First-principles data

## c-Si, interstitial lithium neighboring a silicon vacancy (Liᵢ–V_Si), net spin 3 μB at charge 0 and 2 μB at charge -1
DD-r2SCAN results
remark: the spin is unsure; such values missed their lab check
FWHM at 0 K of the luminescence from hole capture by a centre of charge -1: 0.11 eV

## monoclinic HfO₂ (P2₁/c, monoclinic), arsenic at the oxygen position (AsO), on the O site with 4 Hf neighbours at a mean 2.20 Å, net spin 0 μB at charge +3 and 1 μB at charge +2, in a metastable form at charge +2
hybrid DFT (HSE06) results
remark: it has rearranged away from the named sites; one charge is never the lowest (negative U); the host also self-traps holes; such values missed their lab check
FWHM at 0 K of the luminescence from hole capture by a centre of charge +2: 0.56 eV

## alpha-GaN, nitrogen-site vacancy neighboring silicon at the gallium position (VN–SiGa), net spin 1 μB at charge +1 and 0 μB at charge 0
hybrid DFT (HSE06) results
remark: the pair isn't bound at some charges; such values missed their lab check
FWHM at 0 K of the luminescence from hole capture by a centre of charge 0: 0.39 eV

## monoclinic ZrO₂, osmium at the zirconium position (OsZr), net spin 1 μB at charge -3 and 0 μB at charge -4, in a metastable form at charge -4
HISS results
remark: one charge is never the lowest (negative U); it has rearranged away from the named sites; the host also self-traps holes; such values missed their lab check
FWHM at 0 K of the luminescence from hole capture by a centre of charge -4: 0.52 eV

## beta-Ga₂O₃ (C2/m, monoclinic), oxygen-site vacancy neighboring an oxygen-site vacancy (VO–VO), on the O site with 3 Ga neighbours at a mean 1.91 Å and the O site with 3 Ga neighbours at a mean 1.87 Å, net spin 0 μB at charge +2 and 1 μB at charge +1
HISS results
remark: one charge is never the lowest (negative U); the host also self-traps holes; such values missed their lab check
FWHM at 0 K of the luminescence from hole capture by a centre of charge +1: 0.49 eV

## 4H-SiC (P63mc), Au on Si's site, on the hexagonal site of Si, net spin 3 μB at charge 0 and 2 μB at charge -1
DFT (r2SCAN) results
remark: such values missed their lab check
PL FWHM (0 K, electron capture, initial charge 0): 0.30 eV
FWHM at 0 K of the luminescence from hole capture by a centre of charge -1: 0.30 eV

## alpha-quartz SiO2 (P3221), B on Si's site next to a vacancy of O, net spin 0 μB at charge +1 and 1 μB at charge 0, in a metastable form at charge +1
hybrid DFT (HSE06) results
remark: such values missed their lab check
FWHM at 0 K of the luminescence from hole capture by a centre of charge 0: 0.75 eV

## ZnGaInO₄ (P2/m, monoclinic), indium-site vacancy (VIn), with its cations ordered, on the In site with 6 O neighbours at a mean 2.19 Å, net spin 1 μB at charge -2 and 0 μB at charge -3
DD-r2SCAN results
remark: such values missed their lab check
FWHM at 0 K of the luminescence from hole capture by a centre of charge -3: 0.48 eV

## zinc-blende SiGe, interstitial boron (Bᵢ), an ordered alloy, net spin 0 μB at charge +1 and 1 μB at charge 0, in a metastable form at charge +1
hybrid DFT (HSE06) results
remark: one charge is never the lowest (negative U); such values missed their lab check
FWHM at 0 K of the luminescence from hole capture by a centre of charge 0: 0.14 eV

## hexagonal La2O3 (P-3m1), vacancy of La, net spin 1 μB at charge 0 and 0 μB at charge -1, in a metastable form at charge 0
HISS results
remark: the same atoms are lower as another defect; such values missed their lab check
PL FWHM (0 K, electron capture, initial charge 0): 0.48 eV

## β-Si₃N₄, sulfur at the nitrogen position (SN), on the N site with 3 Si neighbours at a mean 1.73 Å, net spin 1 μB at charge 0 and 0 μB at charge -1
DFT (r2SCAN) results
remark: one charge is never the lowest (negative U); such values missed their lab check
FWHM at 0 K of the luminescence from hole capture by a centre of charge -1: 0.61 eV

## diamond-cubic Ge, substitutional silver dopant (AgGe), net spin 2 μB at charge -1 and 1 μB at charge -2
DD-r2SCAN results
remark: the spin is unsure; such values missed their lab check
PL FWHM (0 K, electron capture, initial charge -1): 0.08 eV
FWHM at 0 K of the luminescence from hole capture by a centre of charge -2: 0.05 eV